{"formula": "gas-phase reaction TiCl4(OH2) → TiCl4 + H2O", "xc": "CCSD(T)//PBE0-D3(BJ)", "remark": "not checked against measurements", "bond-breaking enthalpy at 298 K [kJ mol⁻¹]": 29.4}
{"formula": "F⁻ production by DEA to gas-phase PtOF2 with PtOF as the neutral fragment", "xc": "PBE0-D3(BJ)//ωB97X-D3(BJ)", "remark": "not checked against measurements; a ground state's spin is unsure", "0 K thermochemical limit for the reaction [eV]": -0.62}
{"formula": "polar orthorhombic (Pca21) Hf0.5Zr0.5O2 with Ca on 3.12% of the cation sites and compensating vacancies on 1.56% of the O sites", "case": "biaxially strained (-1%) (001) film, one Zr16Hf15CaO63 special quasi-random supercell, monodomain state, direction 1 the long axis and direction 3 the polar axis, with P measured from fluorite", "xc": "DFT (LDA)", "remark": "not checked against measurements", "e33 piezoelectric coefficient [C m⁻²]": -1.23, "e31 piezoelectric coefficient [C m⁻²]": -0.51, "e32 piezoelectric coefficient [C m⁻²]": -1.56, "e15 piezoelectric coefficient [C m⁻²]": -0.01, "e24 piezoelectric coefficient [C m⁻²]": 0.79}
{"formula": "OH⁻ formation from GeF2(OH)2 by gas-phase DEA with loss of neutral GeF2(OH)", "xc": "CCSD(T)//ωB97X-D3(BJ)", "remark": "not checked against measurements", "0 K thermochemical limit for the reaction [eV]": 2.81}
{"formula": "IGZO", "sg": "R3m, rhombohedral", "case": "Zn vacancy, ordered structure, -2 charge state", "xc": "DFT-PBEsol", "remark": "its small supercell probably lowers the symmetry; a lower structure may have been missed; this charge state may not be the stable one", "distance from the vacancy to the nearest O atom [Å]": 2.04, "d(vacancy–O) for the 2nd nearest O [Å]": 2.17, "radial distance r from the vacancy to its 3rd to 4th nearest oxygen atoms [Å]": 2.20, "separation between the vacancy and its 5th closest O atom [Å]": 2.60}
{"formula": "Hf_Al at the 180° (10-10) domain wall in wurtzite AlN", "case": "IDB* zigzag inversion boundary, net charge +1 on the defect, defect density on the wall 1 per 185 Å², wall moving as a whole flat front", "xc": "HSE06 on r²SCAN+rVV10 geometries", "remark": "not checked against measurements; uncorrected for its images' field, which can attract the wall", "energy barrier for the DW to step through the point defect, easy direction of motion [eV]": 5.452, "energy barrier for the domain wall to step through the defect in the harder direction [eV]": 5.454, "overall energy barrier for the domain wall to pass the defect, easier direction [eV]": 5.973, "ΔE_barrier for the DW to pass the defect, overall, harder direction [eV]": 5.973}
{"formula": "amorphous SiBCN network in which 8% of the atoms are hydrogen (simulation cell Si28B24N54C8H10)", "case": "one N2 molecule, bottleneck in one amorphous cell, ringed by 5 Si, 2 B and 7 N atoms, centred 1.59 Å from the closest atom of the unperturbed matrix, shortest contact d(N–H) = 1.93 Å", "xc": "r²SCAN+rVV10", "remark": "not checked against measurements; the glass is a bond-switching model; for the intact gas, which may also react with the glass", "energy barrier for permeation from the gas phase to the highest saddle point on the most favourable path through the glass [eV]": 1.29, "Ea for diffusion (highest transition state on the easiest route through the glass vs. the most stable site) [eV]": 1.66, "zero-point contribution to the permeation barrier [eV]": 0.06}
{"formula": "atomic O adsorbed on bare GaN(10-10)", "case": "coverage 1.01 per nm²", "xc": "rev-vdW-DF2//r²SCAN+rVV10", "remark": "not checked against measurements", "adsorbate binding energy Eb (more negative = stronger binding) [eV]": -3.54, "adsorption energy E_ads, with ½ E(O2) as the adsorbate reference [eV]": -0.45}
{"formula": "water-solvated [Hf(OH)4(H2O)2] complex", "case": "singlet with an octahedral ligand arrangement", "xc": "B3LYP-D4/C-PCM with 12 explicit outer waters", "average Hf–OH bond length [Å]": 2.052, "average Hf–Ow bond distance [Å]": 2.314, "average number of H-bonds donated to outer-shell waters": 7, "average number of hydrogen bonds accepted from outer-sphere water molecules": 4.7}
{"formula": "zinc-blende boron monoarsenide", "case": "Cr interstitial (Cr_i)", "xc": "r²SCAN with HSE06 band edges", "remark": "a lower state may be missing; a further charge may be stable; a charge may not be stable", "maximum stable charge state, q_max [e]": 2}
{"formula": "an isolated pair of neutral Zn and Re atoms", "case": "lowest electronic state found, head-on collision, by centre-of-mass energy", "xc": "scalar-relativistic ωB97M-V", "remark": "not checked against measurements; lacks spin-orbit coupling, which matters here", "minimum approach distance at an energy of 1 eV [Å]": 2.259, "minimum approach distance at an energy of 3 eV [Å]": 1.994, "minimum approach distance at an energy of 10 eV [Å]": 1.668, "minimum approach distance at an energy of 30 eV [Å]": 1.392, "minimum approach distance at an energy of 100 eV [Å]": 1.108}
{"formula": "CdF2(111) slab", "case": "reaction Cd* + F* + Al(CH3)3(g) → Cd(CH3)* + AlF(CH3)2(g) at a top Cd atom (originally bonded to 7 F), 1.50 nm² surface cell", "xc": "ωB97M-V//r²SCAN+rVV10", "remark": "not checked against measurements; a state may be metastable", "reaction energy for uptake of the ligand [eV]": 0.01}
{"formula": "gaseous InMe3(PH3)", "case": "name: trimethyl(phosphine)indium", "xc": "ωB97X-D3(BJ)", "zero-point vibrational energy (ZPVE) [eV]": 3.606}
{"formula": "gas-phase dissociative ionization e⁻ + AsCl2(SMe) → AsCl2⁺ + SMe + 2 e⁻", "xc": "ωB97M-V//ωB97X-D3(BJ)", "remark": "not checked against measurements", "0 K thermochemical limit for the reaction [eV]": 11.06}
{"formula": "amorphous In-Ga-Zn-O (In:Ga:Zn = 1:3:6)", "case": "Ga atom (bonded to 4 O; to 5 O without the defect; 2.19 Å from the defect) at an O vacancy holding one H (charge +1; as H on metal; the missing O was bonded to 2 In, 1 Ga and 1 Zn; nearest metals In at 1.8 Å, Zn at 2.2 Å, Ga at 2.2 Å, In at 2.5 Å and Zn at 3.4 Å)", "xc": "DFT-r2SCAN", "remark": "not checked against measurements; a learned potential made the glass; includes a lasting rearrangement of the glass; without the cell's charged background, about 0.2 eV higher per unit of positive charge; with the core hole its sign may differ", "initial-state Ga 1s binding energy relative to the average for gallium in the defect-free film [eV]": -0.01, "initial-state chemical shift of the Ga 1s XPS binding energy from the same atom's defect-free value [eV]": 0.40}
{"formula": "gas-phase electron-impact dissociative ionization e + TaF4(OH) → TaF3(OH)⁺ + F + 2e", "xc": "B2GP-PLYP-D3(BJ)//ωB97X-D3(BJ)", "remark": "not checked against measurements", "0 K thermochemical limit for the reaction [eV]": 12.98}